Simulation summary

| compound | space group | functional | volume [Å³ per atom] |
|---|---|---|---|
| orthorhombic Na₄SeSO₈ | F222, No. 22 | MACE-MPA-0 (machine-learned potential) | 14.0 |